- OsIn3 (P42/mnm): PET-OMat-S (machine-learned potential) formation enthalpy 0.02 eV/atom
- rhombohedral NaBi2TaO6 (R3): DFT-LDA (remark: doubtful: it includes the strain energy of another functional's geometry) formation enthalpy -2.21 eV/atom
- TaWCu2 (Pm): DFT-LDA formation enthalpy 0.16 eV/atom
- tetragonal IrAuSn4 (P4/mmm): HSE formation enthalpy -0.21 eV/atom
- Mg3Pd3In (R-3m): DFT-LDA formation enthalpy -0.62 eV/atom
- Sn2Si4GeC (Cmm2): HSE (remark: doubtful: it includes the strain energy of another functional's geometry) formation enthalpy 0.37 eV/atom
- trigonal Mg2Y3In (P-3m1): r2SCAN+D3(BJ)-ATM formation enthalpy -0.34 eV/atom
- tetragonal VTa2Mo (P4/mmm): PET-MAD-S 1.6 (machine-learned potential) formation enthalpy -0.13 eV/atom
- tetragonal SnPb5C2 (I-4): HSE formation enthalpy 1.00 eV/atom
- monoclinic CdHg2In3Sb3O3 (Cm): r2SCAN+rVV10 formation enthalpy -0.39 eV/atom
- orthorhombic SrScZn4 (Pmmm): GGA-PBEsol formation enthalpy -0.22 eV/atom
- trigonal Ga6N2P3As (P3m1): PET-MAD-S 1.6 (machine-learned potential) formation enthalpy -0.32 eV/atom
- orthorhombic NiCuAl (Imm2): optPBE-vdW formation enthalpy -0.34 eV/atom
- tetragonal Ta2V2GeSi (P4mm): r2SCAN-L formation enthalpy -0.45 eV/atom
- monoclinic Ge3SSe2 (C2/c): GGA-PBEsol formation enthalpy -0.25 eV/atom
- monoclinic La10PN (P2/m): r²SCAN formation enthalpy -0.49 eV/atom